Simulation summary

Calculations on the reaction O-H* + Mo(NtBu)2(NMe2)2 → O-Mo(NtBu)2(NMe2)* + HNMe2 (Mo(NtBu)2(NMe2)2 = bis(tert-butylimido)bis(dimethylamido)molybdenum) at a full inhibitor layer of butylphosphonic acid (bound by BuPO3H2 + OH* → PC4H10O3* + H2O; 3.4 per nm²) on a-SiO₂ (4.1 OH/nm²) (1.45 nm² cell, gas at 10 Pa) with transition-state theory on optB88-vdW//r²SCAN+rVV10 (remark: not checked against measurements; from a constrained structure, not a true saddle; one patch of a glass that a learned potential made; the final products' energy is unknown; the slab has a lower form; with estimated vibrations) yield a lg(r_net / s⁻¹) per site, competing pathways excluded, T = 150 °C of -52.9, a lg(r_net / s⁻¹) per site, competing pathways excluded, T = 250 °C of -44.3 and a lg(r_net / s⁻¹) per site, competing pathways excluded, T = 350 °C of -38.5.